Ni5Te2O12 (space group C2) by r2SCAN+U shifted to the HSE06 gap -> refractive index at long wavelengths 2.24, electronic permittivity 5.03, refractive index at 589 nm 2.49, birefringence at long wavelengths 0.147, birefringence at 589 nm 0.212, onset of direct absorption at 1 per μm 1.81 eV
Sn3B4O9 (space group P21/c) by DFT-r2SCAN -> mean Bader basin volume (Sn) 27.2 Å³, mean Bader basin volume (B) 1.3 Å³, mean Bader basin volume (O) 13.8 Å³